DFT results

Crystal & Case & Method & Remark & Result \\
\hline
conversion of adsorbed Ru(acac)3 into adsorbed Ru(CH3C(O)CHC(CH2)O)(acac)2 plus adsorbed H on Ru(10-15) covered beforehand with 1.2 acac per nm² & 1.69 nm² cell, acac: acetylacetonate & RPBE//rev-vdW-DF2 & - & Ea,app (from the gas-phase reactant) 1.61 eV; transition-state destabilisation relative to the clean surface, both energies referenced to the gas (positive = less stable) 2.32 eV \\
MoO2Br2* → MoOBr2* + O* on Mo(321) already carrying 5.4 × 10¹⁴ Al adatoms/cm² & 1.11 nm² cell & RPBE//rev-vdW-DF2 & - & Ea,app (from the gas-phase reactant) -2.99 eV; transition-state destabilisation relative to the clean surface, both energies referenced to the gas (positive = less stable) 1.20 eV \\
dissociation of adsorbed CH3CH(CH3)OH into adsorbed CH3C(CH3)OH and H on the Rh(111) surface precovered with 1.9 MeCp ligands per nm² & 1.57 nm² cell & optB88-vdW//rev-vdW-DF2 & the same calculation in rev-vdW-DF2 missed its lab check on clean surfaces' barriers; any barrier to entering the layer is left out & Ea,app (from the gas-phase reactant) 0.04 eV \\
reaction Ir(CH2CHCHCH2)(Cp)* → Ir(CH2CHCCH2)(Cp)* + H* on Ir(211) precovered with 7.7 NH per nm² & 1.82 nm² cell & RPBE//rev-vdW-DF2 & the barrier may be too high, as the path starts above the reactants' lowest state; any barrier to entering the layer is left out & Ea,app (from the gas-phase reactant) 1.81 eV \\